{"formula": "zircon (ZrSiO4)", "case": "hydrogen at an interstitial site, charge 0, spin 1/2, about C1 symmetry, nucleus: O with 1 Si at 1.64 Å and 2 Zr at 2.19 to 2.31 Å, 4.02 Å from the atom with the most spin", "xc": "DD-PBE0 on HSE06 geometries", "remark": "this charge is never the stable one", "¹⁷O Fermi contact term [MHz]": -2.87, "anisotropic ¹⁷O hyperfine coupling constant b (A∥ = a + 2b) [MHz]": -0.26, "¹⁷O NQCC [MHz]": -2.54, "∫(ρ↑ − ρ↓) dV over the atom's Voronoi cell [electrons]": 0.001}
{"formula": "Ga7AlAs8", "sg": "F-43m", "case": "Li on Al's site, an ordered alloy", "xc": "HSE06", "remark": "spin-orbit coupling matters here, and is left out; may be too deep", "E(−/2−) - E_VBM [eV]": 0.35, "E_CBM - E(−/2−) [eV]": 1.13}